With B3LYP-D4/C-PCM with no outer waters, we obtain for aqueous-phase [MgF(H2O)5]+ (singlet octahedral complex) a highest harmonic wavenumber of 3841 cm-1.
With B3LYP-D4/C-PCM with no outer waters, we obtain for aqueous [Fe(NO3)(H2O)5]²⁺ (pentagonal bipyramidal, sextet, ligand bound by 2 O; ligand, in any protonation state: nitrate) a highest harmonic wavenumber of 3805 cm-1.
With B3LYP-D4/C-PCM with no outer waters, we obtain for Ru(NH3)(H2O)5³⁺ (aq) (oct., spin mult. 2) a highest harmonic wavenumber of 3789 cm-1.
With B3LYP-D4/C-PCM with no outer waters, we obtain for aqueous-phase [NiF(H2O)5]+ (octahedral, spin multiplicity 3) a highest harmonic wavenumber of 3827 cm-1.
With B3LYP-D4/C-PCM with no outer waters, we obtain for [Ti(C10H12N2O8)(H2O)]⁰(aq) (distorted pentagonal bipyramidal, singlet, ligand bound by 2 amine N and 4 carboxyl O; ligand, in any protonation state: ethylenediaminetetraacetate) a highest harmonic wavenumber of 3826 cm-1.
With B3LYP-D4/C-PCM with no outer waters, we obtain for aqueous-phase [AuCl(OH)(H2O)2]+ (sq. planar, 2S + 1 = 1) a highest harmonic wavenumber of 3743 cm-1.
Calculations on [Ce(C2H3O2)(H2O)7]2+ (solvent: water) (tricapped trigonal prismatic, doublet, ligand bound by 2 carboxyl O; ligand, in any protonation state: acetate) with B3LYP-D4/C-PCM with no outer waters yield a highest harmonic wavenumber of 3840 cm-1.
With B3LYP-D4/C-PCM with no outer waters, we obtain for [Cr(HO2)3(H2O)3]⁰(aq) (octahedral, quartet, ligand bound by 3 O, protonated at O ×3; ligand, in any protonation state: peroxide) a highest harmonic wavenumber of 3785 cm-1.